DFT results

Within r²SCAN, a Ti4C2PSe(11-20) slab (P-6m2) (4.8 Å thick film) is found to have a mean nearest-neighbor separation of 2.172 Å, a slab thickness between the outermost nuclei of 4.316 Å and a smallest interatomic separation of 2.012 Å.

a FeRhCu2(100) slab (I-4m2) (3.7 Å thick film) was studied in r²SCAN, where its mean nearest-neighbor separation equals 2.491 Å, its slab thickness between the outermost nuclei equals 2.024 Å and its smallest interatomic separation equals 2.470 Å.

Within PBEsol, a SnCdSe2(110) slab (P4/mmm) (8.7 Å thick film) is found to have a mean nearest-neighbor separation of 2.806 Å, a slab thickness between the outermost nuclei of 5.866 Å and a smallest interatomic separation of 2.737 Å.

Within PBEsol, a (001) film of MnGaSn (about 12 Å thick, with In for the outermost Sn) is found to have a mean nearest-neighbor separation of 2.634 Å, a thickness between the outermost atoms of 10.11 Å and a substituent–host nearest-neighbor distance in the film of 2.837 Å.